r2SCAN+rVV10 predicts that the (100) surface of Y2Cr2CSi2 [C2/m] (12.8 Å film) (remark: doubtful) has a magnetic moment per atom of 0.44 Bohr magnetons per atom.
r²SCAN gives the (100) surface of CrAsTe [Pca21] (12.6 Å film) a magnetic moment per atom of 1.00 Bohr magnetons per atom.